DFT results

Eu-Co-Sn compound EuCo$_{9}$Sn$_{2}$ [I4$_{1}$/amd, No. 141]
functional: PBE+U
formation energy per atom: 0.11 eV/atom

VGaC2 [No. 186]
functional: revPBE
formation energy per atom: 0.37 eV/atom

Na2MnV3O8 [R3c]
functional: PBE+U
formation energy per atom: -2.32 eV/atom

Ba$_{2}$ZrTiO$_{6}$ (barium zirconium titanium oxide) [P4mm, No. 99]
functional: DFT (PBEsol)
formation energy per atom: -3.31 eV/atom

SnZnO$_{2}$ (tin zinc oxide) [P4/nmm, No. 129]
functional: rev-vdW-DF2
formation energy per atom: -1.32 eV/atom

NaBaHfBiO6 [F-43m]
functional: SevenNet-0 (machine-learned potential)
formation energy per atom: -2.26 eV/atom

Pb3Se2Te [C2/m], C2/m order
functional: DFT (PBEsol)
formation energy per atom: -0.47 eV/atom

Ir-Cu-Al compound IrCuAl [Pmmm, No. 47]
functional: DFT (PBE)
remark: doubtful: it includes the strain energy of another functional's geometry
formation energy per atom: 0.19 eV/atom

Ni-Au-Al compound Ni$_{2}$Au$_{3}$Al$_{3}$ [P4mm, No. 99]
functional: MACE-MPA-0 (machine-learned potential)
formation energy per atom: -0.30 eV/atom

W-Ga-Al compound W$_{6}$GaAl [Pm-3, No. 200]
functional: DFT (PBE)
remark: doubtful: it includes the strain energy of another functional's geometry
formation energy per atom: 0.03 eV/atom

SnZn$_{3}$O$_{4}$ (tin zinc oxide) [P3m1, No. 156]
functional: PBEsol+D3
remark: doubtful: it includes the strain energy of another functional's geometry
formation energy per atom: -1.33 eV/atom

KMnP$_{2}$S$_{7}$ [C2, No. 5]
functional: r2SCAN meta-GGA
remark: doubtful: it includes the strain energy of another functional's geometry
formation energy per atom: -0.69 eV/atom